First-principles data

amorphous indium-gallium oxide (1:2 In:Ga), O atom (neighbours Ga at 1.98 Å (which has 5 O), In at 2.13 Å (5 O), Ga at 2.14 Å (6 O), In at 2.22 Å (6 O)), sample 2, generated by quenching, no defect introduced, smeared by 1 eV, energy axis anchored to the peak position measured for ZnO
functional: r2SCAN with a full core hole
remark: such values missed their lab check; a learned potential made the glass
O K-edge absorption onset at a cross section of 0.25 Mb: 531.99 eV
O K-edge XAS centroid (528–548 eV): 538.46 eV
O K-edge XAS peak position (1st of 2 peaks): 535.2 eV
E_peak (O K-edge XAS, 2nd of 2 peaks): 537.9 eV